PbGe2O6 in P-31m by HSE06 hybrid DFT (remark: or more) -> minimum vertical separation between the two lowest conduction bands near the CBM (HSE06) 3 eV, minimum vertical separation between the two lowest conduction bands near the CBM (HSE06, up to 5 eV) 5.00 eV
rhombohedral BiMgZnInO6 in R3 by HSE06 hybrid DFT (remark: or more) -> minimum vertical separation between the two lowest conduction bands near the CBM (HSE06) 3 eV